Computed values

amorphous InGaZnO₄ with a low mass density of 5.24 g cm⁻³, O atom (neighbours Ga at 1.82 Å (which has 4 O), Zn at 1.94 Å (3 O), Zn at 1.96 Å (4 O); 2.62 Å from the defect) at interstitial H (charge -1; as H on metal; nearest metals Zn at 1.7 Å, Zn at 1.8 Å, Zn at 2.9 Å, In at 3.0 Å and Ga at 3.6 Å)
functional: LAK on r²SCAN geometries
remark: such values missed their lab check; a learned potential made the glass; usually not the lowest form at this charge; includes a lasting rearrangement of the glass; the sign means little, as η is near 1
¹⁷O quadrupole coupling constant (C_Q): 3.67 MHz
asymmetry parameter of the nuclear quadrupole interaction: 0.83